{"compound": "low-density a-InGaZnO₄ model with ρ = 5.24 g·cm⁻³", "system": "O atom (bonded to 3 In and 1 Zn; 3.85 Å from the defect) at interstitial H (charge -1; as a hydroxyl; nearest metals Ga at 2.3 Å, Zn at 2.6 Å, Ga at 2.7 Å, Ga at 3.0 Å and In at 3.6 Å)", "method": "r²SCAN", "remark": "such values missed their lab check; a learned potential made the glass; metals trap two of the electrons, and in HSE06 such forms are almost never as stable as charge +1", "¹⁷O NMR quadrupolar coupling parameter C_Q [MHz]": 4.08, "η (EFG)": 0.25}